Calculations on Ba$_{2}$SbAt [R$\bar{3}$m, No. 166] with r2SCAN+rVV10 yield a conduction-band density-of-states effective mass of 1.0 m0, a N$_{c}$ at 300 K of 2.6e+19 cm⁻³, an energy offset of the second conduction band from the first of 1.48 eV, an effective hole mass of 2.3 m0, an effective hole mass for density of states calculations of 6.1 m0 and a 300 K effective density of valence-band states N$_{V}$ of 3.8e+20 cm⁻³.